Simulation summary

r²SCAN ΔSCF on r²SCAN+rVV10 geometries run on hydroxylated α-Al2O3(1-102), with 4.1 terminal OH and 4.1 bridging OH per nm² (remark: its calibration, in a metal, may not carry over) finished: binding energy Eb of the 2p3/2 level of interior aluminum approximately 6 Å deep (with respect to the vacuum level, aligned to one measured peak) = 78.97 eV